RbMg₂AsSe (I4̄m2) | r²SCAN0 | calculated band gap: 2.2 eV
Hf₂ZrSSe₅ (P3m1) | HSE06 | calculated band gap: 0.9 eV